Calculated properties

Task: estimate the rev-vdW-DF2 result for the reaction C2H4* → CH2CH* + H* on Mo(110) precovered with 8.0 O per nm² (1.12 nm² cell) (remark: this method missed its lab check on clean surfaces' barriers; the layer rearranges into a higher form than its reference, and a lower one may exist; any barrier to entering the layer is left out).
Answer: ETS relative to the gas-phase reactant -0.55 eV

Q: What does rev-vdW-DF2 give for the elementary step RuO2* → RuO* + O* on C-covered Ru(0001) with 3.9 preadsorbed C atoms per nm² (A = 1.02 nm²) (remark: this method missed its lab check on clean surfaces' barriers; the search may have missed a lower arrangement of the layer; any barrier to entering the layer is left out)?
A: The ETS relative to the gas-phase reactant is -4.31 eV.